Computed values

Formula & Case & Theory & Remark & Result \\
\hline
bond scission HCHO(a) → HCO(a) + H(a) on Mo(110) with an ethylbenzene adlayer of 1.7 molecules/nm² & 1.75 nm² cell, PhEt: ethylbenzene & RPBE//rev-vdW-DF2 & the search may have missed a lower arrangement of the layer & activation barrier relative to the adsorbed reactant 0.48 eV; activation energy of the reverse reaction from the separately adsorbed products 0.94 eV \\
hydrogen transfer from adsorbed SiH2F2 to the Si-terminated HfSi(210) surface (b < c < a setting) to form adsorbed SiHF2 & - & r2SCAN+rVV10//rev-vdW-DF2 & the same calculation in rev-vdW-DF2 missed its lab check; the top lies below the separated reactants or products & activation barrier relative to the adsorbed reactant 0.34 eV; saddle-point energy with respect to the gaseous reactant -1.17 eV \\
the reaction CoCp(CO)2* → CoCp(CO)* + CO* on Si-terminated CoSi2(111) precovered with 2.7 N(CH3)2 per nm² & 1.49 nm² cell & r2SCAN+rVV10//rev-vdW-DF2 & the same calculation in rev-vdW-DF2 missed its lab check on clean surfaces' barriers & activation barrier relative to the adsorbed reactant 0.33 eV; saddle-point energy with respect to the gaseous reactant -1.13 eV; change in transition-state energy from the clean surface, with both energies relative to the gas -0.47 eV \\
reaction Ti(CH3CH(CH3)O)4* → Ti(CH3CH(CH3)O)3* + CH3CH(CH3)O* on Si/Ti-terminated C54-TiSi2(131) (axes a < b < c) & - & rev-vdW-DF2 & this method missed its lab check; the barrier may be too low, as DFT didn't follow the whole path & activation barrier relative to the adsorbed reactant 0.15 eV; saddle-point energy with respect to the gaseous reactant -3.59 eV \\
the reaction Cu(hfac)(vtms)* → Cu(CF3C(O)CC(CF3)O)(vtms)* + H* on Al/Cu-terminated θ-CuAl2(101) & hfac: hexafluoroacetylacetonate, vtms: vinyltrimethylsilane, SiC5H12 & optB88-vdW//rev-vdW-DF2 & the same calculation in rev-vdW-DF2 missed its lab check; a much lower path may exist & activation barrier relative to the adsorbed reactant 1.84 eV; saddle-point energy with respect to the gaseous reactant -0.64 eV \\
Si3H8* → SiH3SiH2SiH2* + H* on the Si-terminated tetragonal MoSi2(112) surface with 4.0 N(CH3)2/nm² preadsorbed & 1.24 nm² cell & rev-vdW-DF2 & this method missed its lab check on clean surfaces' barriers & activation barrier relative to the adsorbed reactant 0.84 eV; activation energy of the reverse reaction from the separately adsorbed products 1.29 eV; saddle-point energy with respect to the gaseous reactant 0.40 eV \\
reaction TaH(Cp)* → TaH* + (Cp)* on N-terminated ε-TaN(10-11) & - & rev-vdW-DF2 & this method missed its lab check; a much lower path may exist; only an estimate, as no saddle converged & activation barrier relative to the adsorbed reactant 2.19 eV \\
reaction Al(C2H5)(dmap)* → Al(dmap)* + C2H5* on Al/Cu-terminated η2-CuAl(001) (axes b < c < a) & dmap: 1-dimethylamino-2-propoxide & RPBE//rev-vdW-DF2 & - & activation barrier relative to the adsorbed reactant 0.90 eV \\
surface reaction Al(C2H5)I* → AlI* + C2H5* over Al-terminated D0_23-ZrAl3(110) & - & RPBE//rev-vdW-DF2 & - & activation barrier relative to the adsorbed reactant 0.49 eV \\
surface reaction CHCH(CH)O_ads → CHCHO_ads + CH_ads over Ir(100) & - & optB88-vdW//rev-vdW-DF2 & the same calculation in rev-vdW-DF2 missed its lab check & activation barrier relative to the adsorbed reactant 0.53 eV \\
reaction Rh(hfac)(CO)2* → Rh(CO)2* + hfac* on Rh(211) precovered with 1.1 hfac per nm² & 1.78 nm² cell, hfac: hexafluoroacetylacetonate & r2SCAN+rVV10//rev-vdW-DF2 & the same calculation in rev-vdW-DF2 missed its lab check on clean surfaces' barriers; DFT didn't follow the whole path; the slab's lower magnetic state isn't used & activation barrier relative to the adsorbed reactant 1.81 eV; saddle-point energy with respect to the gaseous reactant -2.52 eV \\
the reaction SiClI* → SiI* + Cl* on Si-terminated Mo5Si3(110) & - & RPBE//rev-vdW-DF2 & - & activation barrier relative to the adsorbed reactant 0.82 eV \\